Sr3Ir8PbGe6Si2 (P4mm) was studied in DFT-r2SCAN, where its volume equals 18.6 A^3/atom. Within DFT-r2SCAN, a neutral N vacancy in Al35VN36 (P3m1) (N-rich) is found to have an energy of formation of 4.72 eV. Ba8GeMo7O32 (P2) was studied in r2SCAN+U, where its highest magnetic moment on any atom equals 0.52 Bohr magnetons, its Js equals 0.03 T and its energy of the lowest non-ferromagnetic order relative to the ferromagnetic state equals 2 meV per magnetic atom. Within DFT-r2SCAN, yttrium zirconate (Fd-3m) is found to have a bulk modulus of 177 GPa. Within DFT-r2SCAN, the (10-10) surface of TiWC2 (P63/mmc) is found to have an adsorption energy of intact N2 (r²SCAN) of -1.15 eV. Ag2GaO4 (I41/amd) was studied in DFT-r2SCAN, where its bulk modulus equals 77 GPa. strontium magnesium molybdenum oxide(112) surface (I4/m) was studied in DFT-r2SCAN, where its specific surface energy equals 1.26 J/m2. Within DFT (LDA), the (110) surface of Th2NiN (Cmcm) (no spin) is found to have a specific surface energy of 1.37 J/m2. Within DFT-r2SCAN, K2ZnO2 (Ibam) is found to have a D_calc of 3.49 g/cm³, a ΔE vs. competing phases of -18 meV atom⁻¹ and a cohesive energy of 3.25 eV atom⁻¹. In experiments on it, the density is 3.45 g/cm³ (single crystal, X-ray density). Cd14SnTe16(001) surface (I-42m) was studied in r2SCAN+rVV10, where its specific surface energy equals 0.42 J/m2. Within DFT-r2SCAN, Li2Ni31O32 (R-3m) is found to have a volume of 9.0 A^3/atom. Within DFT-HSE06, CaTa2F12 (P21) is found to have a calculated band gap of 8.75 eV. Within DFT-r2SCAN, L12 Pt3Ga is found to have a bulk modulus of 241 GPa. Within HSE06, as a correction to r2SCAN+rVV10, Cd2Al2Te5(101) surface (C2) is found to have a HSE06 ionization potential of the most stable surface of 5.85 eV and an EA (HSE06) of 3.42 eV. Within r2SCAN+rVV10, In8SeS5Cl6 (Cm) is found to have a volume of 25.9 A^3/atom. Within DFT-r2SCAN, Hf8Ni30Sn2C (P4/mmm) (spin-unpolarized) is found to have a volume of 12.5 A^3/atom.